Simulation summary

Crystal & Symmetry & Theory & Result \\
\hline
Ti2RhPt & C2/m & r²SCAN & calculated band gap 0.00 eV \\
Ti$_{3}$Zn$_{2}$Al$_{2}$ intermetallic & Immm, #71 & r²SCAN & log-log slope of magnetic moment versus volume 6.57; bulk modulus (K) 113 GPa \\
SrLaNi2 & Amm2 & r²SCAN & average interband ε₂ between 800 and 2500 nm 31 \\
U$_{2}$Os$_{2}$Zn intermetallic & Immm, #71 & r²SCAN & magnetisation μ$_{0M}$ 0.33 T; spin polarization at the Fermi level 58 % \\
BaLa$_{2}$RuO$_{7}$ (barium lanthanum ruthenium oxide) & P2$_{1}$/c, #14 & r²SCAN & bulk-to-shear modulus ratio 1.90; speed of sound (longitudinal) 5.07 km/s; sound velocity v$_{T}$ (shear mode) 2.82 km/s; mean sound speed 3.14 km/s; Debye temperature θ$_{D}$ 385 K; minimum lattice thermal conductivity κ$_{min}$ 1.0 W m⁻¹ K⁻¹ \\
YPdGe2 & Immm & r²SCAN & d$_{NN}$(Ge–Ge) 2.42 angstrom; nearest-neighbour Pd–Ge distance 2.47 angstrom; nearest-neighbour Y–Ge distance 3.00 angstrom; nearest-neighbour Y–Pd distance 3.19 angstrom \\
LaAg3In2 & C2/m & r²SCAN & average atomic basin volume of lanthanum from Bader analysis 23.8 Å3; average atomic basin volume of silver from Bader analysis 21.6 Å3; average atomic basin volume of indium from Bader analysis 23.5 Å3 \\
Cu$_{2}$PtIn intermetallic & P4/mmm, #123 & r²SCAN & G 47.8 GPa; Young modulus 130 GPa; Poisson's ratio σ 0.36; ρ$_{calc}$ 12.4 g/cm³; bulk modulus (K) 156 GPa; Ranganathan–Ostoja-Starzewski anisotropy index 0.69 \\
BaSr3Bi4O12 & P1 & r²SCAN & main component V$_{zz}$ of the EFG tensor at Ba -8.02 ×10²¹ V/m²; η$_{Q}$(Ba) 0.44; absolute value of the nuclear quadrupole coupling constant of barium 45.8 MHz; highest Ba NQR frequency 23.6 MHz \\
NdP$_{5}$ (neodymium phosphide) & P2$_{1}$/m, #11 & r2SCAN shifted to the HSE06 gap & n$_{c}$(589 nm) 3.45; refractive index n$_{b}$ at 589 nm 3.79; refractive index along a* (λ = 589 nm) 3.81 \\
Li$_{6}$CaCeO$_{6}$ (lithium calcium cerium oxide) & P-31c, #163 & r²SCAN & hole eff. mass (ab plane) 7.0 m₀; effective mass of holes in the c direction 7.2 m₀ \\
La$_{3}$MnGaS$_{7}$ (lanthanum manganese gallium sulfide) & P6$_{3}$, #173 & r²SCAN & G 30.1 GPa; Young modulus 77.5 GPa; Poisson's ratio σ 0.28; ρ$_{calc}$ 4.59 g/cm³; bulk modulus (K) 59.0 GPa; Ranganathan–Ostoja-Starzewski anisotropy index 0.69 \\
YNiSi (yttrium nickel silicide) & Pnma, #62 & r²SCAN & average interband ε₂ between 800 and 2500 nm 19 \\
SrRu$_{2}$Si$_{2}$ (strontium ruthenium silicide) & I4/mmm, #139 & r²SCAN & ε′(633 nm) 2.2; imaginary part of the dielectric function at 633 nm 12 \\
Ag$_{2}$Cr$_{3}$NbS$_{8}$ (silver chromium niobium sulfide) & P222$_{1}$, #17 & r²SCAN & centre of gravity of the occupied S 3p states with respect to the top of the valence band -3.42 eV \\
AgMoSbO$_{6}$ & P-31c, #163 & r²SCAN & calculated minimum direct band gap with spin-orbit coupling 0.65 eV \\
Rb$_{2}$KHgF$_{5}$ (rubidium potassium mercury fluoride) & Immm, #71 & r²SCAN & electron DOS effective mass 0.68 m₀; electron effective density of states (Nc) at room temperature 1.4e+19 cm^-3; energy of the next conduction band above the lowest one 2.83 eV; m$_{h}$* 1.7 m₀; valence band DOS mass 6.2 m₀; effective density of states in the valence band at room temperature 3.9e+20 cm^-3 \\
Li$_{3}$PaU$_{2}$Se$_{6}$ (lithium protactinium uranium selenide) & C2/m, #12 & r²SCAN & total DOS at the Fermi energy calculated with SOC 0.38 per eV per atom \\
Hf$_{2}$Pd$_{3}$Zn intermetallic & P4mm, #99 & r²SCAN & total DOS at the Fermi energy calculated with SOC 0.37 per eV per atom \\
Ba5Sr4Ca4 & Cm & r²SCAN & ρ$_{calc}$ 2.73 g/cm³ \\
CaIrAl intermetallic & Pbcm, #57 & r²SCAN & elastic tensor component C$_{11}$ 120 GPa; elastic tensor component C$_{12}$ 72.2 GPa; elastic tensor component C$_{13}$ 47.3 GPa; elastic tensor component C$_{22}$ 122 GPa; elastic tensor component C$_{23}$ 74.3 GPa; elastic tensor component C$_{33}$ 137 GPa \\
AgPtO$_{3}$ (silver platinum oxide) & Fd-3m, #227 & r²SCAN & Ag-4d N(E$_{F}$) per eV per Ag atom 0.45; Pt-5d N(E$_{F}$) per eV per Pt atom 0.68; O-2p N(E$_{F}$) per eV per O atom 0.48 \\
Zn$_{2}$FeTeO$_{6}$ & P1, #1 & r2SCAN+U & formation energy per atom -1.50 eV/atom \\
Cu$_{2}$NiSn intermetallic & Pmmn, #59 & r²SCAN & n(Sn 5p) per atom summed over filled states 3.2; occupied Sn 5p band center relative to the Fermi level -4.29 eV \\
(NO$_{2}$)BF$_{4}$ & P2$_{1}$/c, #14 & r2SCAN+rVV10 & energy separation between the two highest valence bands 0.00 eV \\
SrLaPt$_{10}$ intermetallic & Pmmm, #47 & r²SCAN & main component V$_{zz}$ of the EFG tensor at Sr 7.07 ×10²¹ V/m²; η$_{Q}$(Sr) 0.03; absolute value of the nuclear quadrupole coupling constant of strontium 52.1 MHz; highest Sr NQR frequency 8.69 MHz; main component V$_{zz}$ of the EFG tensor at La 14.1 ×10²¹ V/m²; η$_{Q}$(La) 0.05 \\
Ir2Cu3 & R-3m & r²SCAN & bare intraband plasma frequency ħω_p 6.57 eV; lowest principal unscreened plasma frequency 6.10 eV; position of the lowest plasmon resonance 20.84 eV; −Re(ε)/Im(ε) at a wavelength of 633 nm 0.73; solar energy absorption of an opaque layer 25 %; fraction of daylight transmitted by a 10-nm-thick film 17 % \\
Ba$_{2}$RhPd$_{3}$Ge$_{4}$ (barium rhodium palladium germanide) & P-4m2, #115 & r²SCAN & ε′(633 nm) -7.3; imaginary part of the dielectric function at 633 nm 11 \\
La$_{3}$SnO$_{6}$ (lanthanum tin oxide) & Cmc2$_{1}$, #36 & r²SCAN & solar energy absorption of an opaque layer 81 %; fraction of daylight transmitted by a 10-nm-thick film 91 %; width of the hyperbolic region 0.68 eV; average interband ε₂ between 800 and 2500 nm 1.9 \\
Sr3Th2PuN6 & C2/m, #12 & r2SCAN shifted to the HSE06 gap & calculated absorption edge offset above E$_{g}$ 0.01 eV; direct optical absorption onset E$_{onset}$ at 10 μm⁻¹ 2.25 eV; 589 nm absorption coefficient due to k-conserving transitions 8.2 per μm; theoretical maximum power conversion efficiency of a 0.5 μm thick solar cell from direct absorption 32.4 % \\
ZrTi$_{2}$Sb$_{3}$ (zirconium titanium antimonide) & Pmc2$_{1}$, #26 & r²SCAN & n(Zr 4d) per atom summed over filled states 3.1; occupied Zr 4d band center relative to the Fermi level -2.26 eV; n(Ti 3d) per atom summed over filled states 2.9; occupied Ti 3d band center relative to the Fermi level -1.62 eV; n(Sb 5s) per atom summed over filled states 1.6; occupied Sb 5s band center relative to the Fermi level -9.63 eV \\
BaNi$_{2}$In intermetallic & R-3m, #166 & r²SCAN & small-sphere absorption in water over the 400–700 nm range 24 μm²/μm³; small-sphere absorption in water over the 700–1350 nm range 7.7 μm²/μm³ \\